BaF₄₈Mo₈Y₇ in No. 148
functional: r2SCAN
formation energy: -3.44 eV/atom